At the DFT-PBEsol level, the band of the C-O stretch of CO bonded to W (the lower in wavenumber of 2 such; 2 modes per cell) at the reacting site after the step W(CO)6 → W(CO)5* + CO* on bare Ru(0001) surface (1.0 nm² cell) (remark: such values missed their lab check in r2SCAN+rVV10; the product may have lower forms) shows a harmonic wavenumber (intensity-weighted mean) of 2018 cm-1.
According to rev-vdW-DF2, the band of the Si-N stretch of NH2 bonded to Si (mixed with the motion of the slab's own bonds; 4 modes per cell) at the reacting site after the step Mo(CO)6 → Mo(CO)5* + CO on β-Si3N4(0001) with 6.0 NH2 and 6.0 NH per nm² (1.5 nm² cell) (remark: such values missed their lab check in r2SCAN+rVV10; the product may have lower forms) has a harmonic wavenumber (intensity-weighted mean) of 816 cm-1.
According to r2SCAN+rVV10, the band of the bend of OH bonded to Si (mixed with the rock of CH3 bonded to N; the higher in wavenumber of 2 such; one mode per cell) at the reacting site after the step Hf-O-H* + SiH(NMe2)3 → Hf-O-SiH(NMe2)2* + HNMe2 (earlier: HfCl4 binds at O-H and loses Cl as HCl, then H2O replaces the grafted group's Cl with OH, releasing HCl (three times)) on hydroxylated α-cristobalite SiO2(101) (single silanols, 4.9 OH/nm²) (1.6 nm² cell) (remark: such values missed their lab check in r2SCAN+rVV10; the product may have lower forms) has a harmonic wavenumber of 1092 cm-1.
At the RPBE at r2SCAN's lattice level, La on Hf's site next to N on O's site in HfZrO4 (space group Pc) (polar orthorhombic phase, Hf and Zr in alternate (001) planes, charge +2, at a 4-fold site of O, C1 symmetry, local vibrational mode: the 2nd highest of 2) (remark: its lab check passed, but had no case like this; may lie within the host's longitudinal optical band) shows a harmonic wavenumber of 781 cm-1.
At the DFT-r2SCAN level, Al on In's site next to W on In's site in bixbyite In2O3 (space group Ia-3) (charge +3, C1 symmetry, further mode above the host's phonon bands: the highest of 3, largest on an O with 1 W, 2 In, 4 O and 1 Al as neighbours) shows a harmonic wavenumber of 795 cm-1.
According to DFT-r2SCAN, the S-N pair (S_O–N_O) in zincite (zinc(II) oxide) (charge -1, C1 symmetry, local vibrational mode: the 2nd highest of 4) (remark: its lab check passed, but had no case like this) has a harmonic wavenumber of 642 cm-1 and a harmonic wavenumber (¹⁵N in place of ¹⁴N at the defect's N) of 624 cm-1.
According to RPBE at r2SCAN's lattice, Al on Si's site next to a vacancy of C in 4H-SiC (space group P63mc) (4H polytype, charge -2, Cs symmetry, local vibrational mode: the highest of 3, mostly of atoms other than the defect's Al, in a phonon gap) (remark: its lab check passed, but had no case like this) has a harmonic wavenumber of 691 cm-1.
According to RPBE at r2SCAN's lattice, the H-Hf pair (H_i–Hf_La) in hexagonal lanthana (space group P-3m1) (charge 0, at a 4-fold site of O, Cs symmetry, local vibrational mode: the 3rd highest of 5) has a harmonic wavenumber (70-site cell, one k-point) of 786 cm-1.